Relaxed structures from a DFT study of the gas-phase protolysis Hf(N(CH3)2)3Cp + N2H4 → Hf(N(CH3)2)3(NH2NH) + CpH

They can include metastable forms and fragments. Learned potentials proposed many of the starting structures.

A free molecule (6 C, 21 H, 1 Hf and 5 N atoms, singlet), relaxed in ωB97X-D3(BJ):
33
pbc="F F F"
Hf -0.322 -0.088 0.455
C -0.332 -0.675 -2.49
H 0.37 -1.36 -3.008
H 0.188 0.287 -2.344
H -1.179 -0.489 -3.182
N -0.776 -1.218 -1.217
C -1.466 -2.474 -1.395
H -2.369 -2.366 -2.031
H -0.821 -3.233 -1.882
H -1.783 -2.888 -0.426
C 2.182 0.364 2.077
H 1.383 0.932 2.585
H 2.981 1.087 1.812
H 2.609 -0.341 2.818
N 1.659 -0.316 0.909
C 2.667 -1.066 0.193
H 2.223 -1.561 -0.685
H 3.127 -1.853 0.826
H 3.49 -0.414 -0.165
C -1.782 2.283 -0.647
H -1.755 2.586 -1.714
H -2.511 1.456 -0.564
H -2.193 3.137 -0.07
N -0.481 1.867 -0.165
C 0.51 2.913 -0.257
H 1.482 2.556 0.117
H 0.227 3.809 0.333
H 0.658 3.251 -1.304
N -1.51 -0.251 2.136
H -1.961 -0.007 3.004
N -1.384 -1.658 1.909
H -2.269 -2.124 1.743
H -0.864 -2.147 2.63

The reactants' complex (11 C, 27 H, 1 Hf and 5 N atoms, singlet), relaxed in ωB97X-D3(BJ):
44
pbc="F F F"
Hf -0.211 0.055 0.224
C 1.758 -0.918 2.524
H 2.829 -0.614 2.556
H 1.18 -0.147 3.058
H 1.685 -1.846 3.128
N 1.271 -1.109 1.176
C 2.005 -2.174 0.524
H 1.618 -2.343 -0.491
H 1.924 -3.134 1.076
H 3.091 -1.947 0.446
C -0.703 2.032 -2.372
H -1.569 2.428 -1.821
H -0.104 2.902 -2.721
H -1.089 1.536 -3.288
N 0.067 1.138 -1.543
C 1.248 0.649 -2.227
H 1.976 1.457 -2.457
H 1.781 -0.101 -1.61
H 1.008 0.142 -3.183
C -1.104 -2.858 -0.159
H -0.663 -3.731 -0.684
H -2.194 -3.057 -0.072
H -0.685 -2.839 0.859
N -0.83 -1.615 -0.85
C -1.427 -1.626 -2.166
H -2.532 -1.746 -2.124
H -1.043 -2.463 -2.785
H -1.216 -0.688 -2.697
C -2.523 1.07 0.481
H -3.099 1.233 -0.43
C -1.642 1.994 1.096
H -1.415 3.003 0.753
C -1.083 1.368 2.237
H -0.375 1.825 2.927
C -1.609 0.053 2.322
H -1.367 -0.691 3.081
C -2.504 -0.127 1.237
H -3.062 -1.035 1.011
N 1.454 3.006 0.348
H 0.926 2.907 -0.516
H 2.346 3.443 0.138
N 1.639 1.671 0.806
H 1.803 1.687 1.806
H 2.44 1.208 0.381
